Calculated properties

formula	space group	system	method	γ_surf [J/m²]
(100) C15 TmAl2 surface	-	outermost layer half a plane of Tm, subsurface 2 Al	r2SCAN	1.54
(201) Ti4N surface	No. 65	outermost layer Ti, subsurface Ti2N	r2SCAN	2.09